When CdUF6(100) in Fm-3m is calculated with r2SCAN+rVV10, the ionization energy is 5.4 eV.
When Bi8Se3S9 in P-1 is calculated with HSE06+D3, the calculated least direct gap is 1.67 eV, the calculated band gap with spin-orbit coupling is 1.17 eV, the density is 7.51 g/cm³ and the energy above competing phases is 3 meV/atom.
When SrCoOS(10-10) in P63mc is calculated with r2SCAN+rVV10, the surface energy is 0.8 J/m².
When Au3(BN4O12)(NO2)4(NO3)12 in P-1 is calculated with HSE06+D3, the formation energy is -0.2 eV per atom.